Calculated properties

Crystal, Symmetry, Method, Remark, Energy relative to the P2 order [meV/atom]
HfGe3O8, #9, PBEsol0, doubtful: it includes the strain energy of another functional's geometry, 7.594
Hf2ZrSnS8, #10, rev-vdW-DF2, -, -0.769